Task: estimate the rev-vdW-DF2//r²SCAN+rVV10 result for HBr adsorbed on amorphous SiO2 with 2.1 OSiMe3 and 2.1 OH per nm² (coverage 0.69 per nm², intact) (remark: not checked against measurements; one small patch, and a learned potential made the glass; the surface is metastable, as it has a lower form).
Answer: adsorption energy, negative when adsorption is favourable -0.37 eV

Q: What does rev-vdW-DF2//r²SCAN+rVV10 give for SiMe3(OMe) adsorbed on hydroxylated monoclinic ZrO2(-111), with 4.5 bridging OH per nm² (molecular adsorption, coverage 0.75 nm⁻²) (remark: not checked against measurements; a bond of the surface opens)?
A: The adsorption energy, negative when adsorption is favourable is -0.87 eV.